According to HSE06 hybrid DFT, LaSc2Zn in P4/mmm has an electronic density of states near the Fermi level (within about 0.4 eV) of 0.862 states/eV per atom.
According to DFT (PBEsol), NiAs-type SnCu has an electronic density of states near the Fermi level (within about 0.4 eV) of 0.313 states/eV per atom.
At the HISS level, a neutral Ni-site vacancy (V_Ni) in hexagonal Y2NiGe3 in P6/mmm (calculated in a cell of 24 atoms) shows an electronic density of states near the Fermi level (within about 0.4 eV) of 0.269 states/eV per atom.
At the r2SCAN+D3(BJ) level, monoclinic Hf3SnSe6Te2 in Cm shows an electronic density of states near the Fermi level (within about 0.4 eV) of 0.158 states/eV per atom.
At the SOGGA level, orthorhombic Sr2Au2Al in Fdd2 shows an electronic density of states near the Fermi level (within about 0.4 eV) of 0.577 states/eV per atom.
According to r2SCAN meta-GGA, tetragonal TaPd9InGa in I4/mmm has an electronic density of states near the Fermi level (within about 0.4 eV) of 0.394 states/eV per atom and a mixing energy relative to TaPd9Ga2 and TaPd9In2 in the I4/mmm structure of 2.522 meV/atom.
According to DFT (PBEsol), Mo substituting for Bi in Pd2BiTe3 in P-3m1 (1 in 6) has an electronic density of states near the Fermi level (within about 0.4 eV) of 0.549 states/eV per atom.
At the HSE06 hybrid DFT level, trigonal Nb4W3C3N4 in P3m1 shows an electronic density of states near the Fermi level (within about 0.4 eV) of 0.149 states/eV per atom, a G_H of 253.3 GPa, a Hill Young's modulus E_H of 618.1 GPa, an elastic stiffness constant C11 of 685.3 GPa, an elastic stiffness constant C12 of 228.2 GPa and an elastic stiffness constant C13 of 149.2 GPa.
According to rev-vdW-DF2, Cd incorporated on the In sublattice (Cd_In) (11-fold site) in hexagonal Sc3Ni2In4 in P-6 (1 of 12 replaced) has an electronic density of states near the Fermi level (within about 0.4 eV) of 0.470 states/eV per atom.
According to HSE06 hybrid DFT, N incorporated on the O sublattice (N_O) (site 2 of 2) in rhombohedral CaTi4O8 in R-3m (3.12% N substitution) (remark: doubtful: the cells may differ in a second way, such as a distortion that only some of them made, so their differences needn't come from the stated change) has an electronic density of states near the Fermi level (within about 0.4 eV) of 0.129 states/eV per atom.
According to mBEEF, Zr4Ni7Ge6 in Im-3m has an electronic density of states near the Fermi level (within about 0.4 eV) of 0.751 states/eV per atom.
According to HSE12, a neutral Ga-site vacancy (V_Ga) (site 5 of 6) in triclinic Ga6N2PAs3 in P1 (calculated in a cell of 24 atoms) has an electronic density of states near the Fermi level (within about 0.4 eV) of 0.148 states/eV per atom.
At the HSE06 hybrid DFT level, Cu3Au-type Ni3In shows an electronic density of states near the Fermi level (within about 0.4 eV) of 0.329 states/eV per atom, a spin polarization ratio near the Fermi energy of -13.04 % and a maximum local spin moment of 0.569 μ_B.
According to DFT (PBEsol), As incorporated on the Si sublattice (As_Si) in tetragonal Ir2AuSi2 in I4/mmm (1 of 18 replaced) has an electronic density of states near the Fermi level (within about 0.4 eV) of 0.199 states/eV per atom.
At the r2SCAN+SOC level, a neutral Ga-site vacancy (V_Ga) in hexagonal Zr2Ga in P63/mmc (calculated in a cell of 36 atoms) shows an electronic density of states near the Fermi level (within about 0.4 eV) of 0.934 states/eV per atom.
At the HSE12s level, As incorporated on the Bi sublattice (As_Bi) in rhombohedral BiNiF6 in R-3 (1 of 4 replaced) (remark: doubtful: it relaxed to a cell whose proportions differ from the given one's by over 8%) shows an electronic density of states near the Fermi level (within about 0.4 eV) of 0.059 states/eV per atom, a spin polarization ratio near the Fermi energy of 99.90 %, a net μ_spin per cell of 6 μ_B and a maximum local spin moment of 1.781 μ_B.